First-principles data

HSE06 predicts that interstitial O near the interface of SiO2 on Si3N4 (5.5 Å into the amorphous SiO2 from interface 1, bonded to 2 Si at charge 0, bonded to 2 Si at charge -2) (remark: one site in one model; the defect moves or rebonds away from this site; not converged with the cell's size; its depth differs with its charge; this method missed its lab check) has a thermodynamic transition level ε(0/-2) relative to the valence band maximum of amorphous Si3N4 of 1.64 eV, a conduction band minimum of amorphous Si3N4 minus the (0/-2) charge transition level of 2.80 eV, a thermodynamic transition level ε(0/-2) relative to the valence band maximum of amorphous SiO2 of 4.03 eV and a conduction band minimum of amorphous SiO2 minus the (0/-2) charge transition level of 3.44 eV.
HSE06 gives a threefold-coordinated Si atom with one dangling bond and three N neighbours, near the interface between Si3N4 and the polar faces of Al0.25Ga0.75N (1.0 Å into amorphous Si3N4 from interface 2 (N face, (000-1), of Al0.25Ga0.75N)) (remark: one site in one model; this method missed its lab check) a thermodynamic transition level ε(0/-1) relative to the valence band maximum of amorphous Si3N4 of 2.91 eV and a conduction band minimum of amorphous Si3N4 minus the (0/-1) charge transition level of 1.53 eV.